Computed values

Q: What does PBE+D4 give for gamma-Si3N4 in Fd-3m (at 4 GPa) (remark: doubtful)?
A: The orientationally averaged effective hole mass (harmonic average) is 0.774 m0.

Q: What does PBE+D3(BJ) give for PtSeS in P-3m1, no. 164 (in the HfSeS lattice)?
A: The single-crystal elastic constant C11 is 132.5 GPa, the single-crystal elastic constant C12 is 33.46 GPa, the single-crystal elastic constant C13 is 0.64 GPa, the single-crystal elastic constant C33 is -3.54 GPa and the single-crystal elastic constant C44 is 3.05 GPa.

Q: What does r2SCAN meta-GGA give for CoLi2F5 in C2/c, no. 15?
A: The magnetic moment is 0.00 μB/atom.

Task: estimate the r2SCAN meta-GGA result for PbSrSn2O6 in Pmm2.
Answer: average volume per atom 13.6 A^3/atom

Task: estimate the GGA-PBE result for defect chalcopyrite zinc aluminum selenide (-2% strain applied along the [001] axis).
Answer: lowest ω_opt(Γ) (< 0 if imaginary) 80.54 cm⁻¹

Q: What does PET-MAD-S 1.6 (machine-learned potential) give for Cd6Se5Te in Cm, no. 8?
A: The average volume per atom is 29.9 A^3/atom.

Q: What does HSE06 hybrid DFT give for ScGaBN3 in P3m1, no. 156?
A: The calculated bandgap is 3.33 eV.

Q: What does rVV10 give for Co3IrSi4 in R3, no. 146?
A: The lowest ω_opt(Γ) (< 0 if imaginary) is 132.7 cm⁻¹.

Q: What does GGA-PBEsol give for NiCo2Fe3 in Cmmm, no. 65 (+3% strain applied along the [100] axis)?
A: The N(E) within ~0.2 eV of E_F is 1.074 states/eV per atom, the spin polarization near the Fermi level is -74.28 %, the max. atomic spin moment m_s is 2.682 μ_B, the elastic strain energy is 3.117 meV atom⁻¹ and the uniaxial stress (+ tensile, − compressive) is 1.815 GPa.

Q: What does MACE-MPA-0 (machine-learned potential) give for a nanosheet of vanadium(IV) telluride (remark: without LO-TO splitting)?
A: The highest Γ-point phonon frequency is 256 cm⁻¹.

Task: estimate the revTPSS result for PtPdSbAs in P3m1, no. 156.
Answer: N(E) within ~0.2 eV of E_F 0.531 states/eV per atom and mean carrier speed at the Fermi energy 6.255 10⁵ m/s

Task: estimate the GGA-PBEsol result for indium orthophosphate in I4_1/amd, no. 141.
Answer: orientationally averaged effective hole mass (harmonic average) 3.809 m0, Voigt–Reuss–Hill shear modulus 62.01 GPa, polycrystalline Young's modulus (Hill) 163.5 GPa, single-crystal elastic constant C11 237.6 GPa and single-crystal elastic constant C12 39.83 GPa

Task: estimate the r2SCAN meta-GGA result for Ba2AsVO6 in Pm (on the lattice of Ba2SbVO6) (remark: doubtful: the k-mesh, or the interpolation on it, may be too coarse).
Answer: magnetic moment 0.07 μB/atom

Task: estimate the r2SCAN meta-GGA result for In3GaAs2Sb2 in Cm (+2.4% biaxial strain in the (010) plane).
Answer: average volume per atom 31.3 A^3/atom

Task: estimate the r2SCAN meta-GGA result for Ga2NP in P3m1, no. 156 (-1.2% strain applied along the [0001] axis).
Answer: lowest ω_opt(Γ) (< 0 if imaginary) 93.27 cm⁻¹

Q: What does HSE06+D3(BJ) give for ordered ZnS0.5Te0.5 in P3m1, no. 156?
A: The calculated bandgap is 1.34 eV.
As measured, ZnS0.5Te0.5 (alloy) has a band gap of 2.36 eV.